Calculated properties

- magnesium vanadium oxide (Mg3V2O5) (#12): HSE06 formation energy -2.67 eV per atom
- Mg4CdZnNiO7 (R3m): r2SCAN+U formation energy -2.31 eV per atom